DFT results

According to DFT (LDA), GaN in the flat-layer P6_3/mmc-type hexagonal structure (planarity imposed), 4.17% of cation sites occupied by Y (zero external stress, random alloy modelled by one Ga46Y2N48 SQS) (remark: not checked against measurements) has a unit-cell dimension a of 3.310 angstrom and a unit-cell dimension along the c axis of 4.666 angstrom.
At the HSE06 on r2SCAN geometries level, a Zn atom (neighbours O at 1.95, 2.02, 2.02 and 2.11 Å; H at 1.69 Å; nearest metal Zn at 2.95 Å; 1.69 Å from the defect) at interstitial H (charge 0; as H on metal; nearest metals Zn at 1.7 Å, Zn at 1.7 Å, Zn at 2.4 Å, Zn at 2.7 Å and Zn at 2.8 Å) in amorphous InZnO_x (In/Zn = 1/5) (remark: a learned potential made the glass; the isotropic part lacks core polarization; this form is never the stable one in HSE06) shows a ⁶⁷Zn isotropic hyperfine parameter A_iso of -47.5 MHz, a principal ⁶⁷Zn HFCC (smallest in magnitude) of -28.7 MHz, a principal value of A(⁶⁷Zn) with the second-largest magnitude of -47.1 MHz and a largest-magnitude ⁶⁷Zn A-tensor principal component of -66.8 MHz.
According to transition-state theory on r2SCAN+rVV10, the reaction RuCpEt(CO)2 → Ru(C5H5)Et(CO)* + CO (RuCpEt(CO)2 = dicarbonyl(cyclopentadienyl)(ethyl)ruthenium) at a full inhibitor layer of acetic acid (bound by AcOH + OH* → C2H3O2* + H2O; 0.7 per nm²) on methyl-functionalized amorphous SiO2 (model of SiOCH) with 2.8 Si-CH3/nm² and 1.4 OH/nm² (10 Pa gas pressure, 1.45 nm² cell) (remark: not checked against measurements; from a constrained structure, not a true saddle; one patch of a glass that a learned potential made; the slab may have a lower form; with estimated vibrations) has a log10 of the site-normalized net reaction rate in s⁻¹ at 150 °C, with competing channels neglected of -21.8, a log10 of the site-normalized net reaction rate in s⁻¹ at 250 °C, with competing channels neglected of -18.0 and a log10 of the site-normalized net reaction rate in s⁻¹ at 350 °C, with competing channels neglected of -15.3.
At the r2SCAN+rVV10 level, (Mg, Ta)-codoped w-AlN with Mg on 25% and Ta on 12.5% of cation sites ((0001)-oriented film at -2% epitaxial strain, biaxial, one Al30Mg12Ta6N48 special quasirandom structure, uniform switching through the hexagonal layered (h-BN-type) phase) (remark: not checked against measurements) shows an energy barrier for polarization reversal of 373.5 meV per formula unit, a total energy change on polarization reversal with the dopant configuration frozen of -0.8 meV per formula unit and a spontaneous polarization Ps (half the switched charge along c) of 133.1 μC cm⁻².